Li3BaYMg2Sb4 (P3m1, #156)
functional: DFT-r2SCAN
V/N: 26.6 Å³ per atom

AgAuGa2Te4 (I-4, #82)
functional: DFT-HSE06
calculated electronic band gap: 0.75 eV

Co17Al15 (Fm-3m), gap: HSE06
functional: r2SCAN, with independent particles
thickness needed to block 193 nm light to OD 3: 53 nm
real part of the film's complex refractive index at 193 nm: 2.33
film extinction coefficient at 193 nm: 1.96

HgSbP (P3m1)
functional: r2SCAN+rVV10
V/N: 23.9 Å³ per atom